Simulation summary

[rev-vdW-DF2] OH-terminated α-cristobalite SiO2(101) with 4.9 single Si-OH groups per nm², band of the N-C stretch of CH3 bonded to N (mixed with the skeletal bend at Hf bonded to three N and two O; N-C stretch of CH2 bonded to C and N; one mode per cell) at the reacting site after the step O-H* + Hf(NEtMe)4 → O-Hf(NEtMe)3* + HNEtMe, in-plane cell area of 1.6 nm² (remark: such values missed their lab check in r2SCAN+rVV10; the product may have lower forms): wave number (harmonic) = 1123 cm-1
[rev-vdW-DF2] clean Si(001)-2×1, band of the symmetric Si-H stretch of SiH2 bonded to Si (one mode per cell) at the reacting site after the step Si2H6(g) → Si2H5* + H* (at the two atoms of one dimer (bare Si and bare Ge)), 2.4 nm² cell (remark: the product may have lower forms): wave number (harmonic) = 2114 cm-1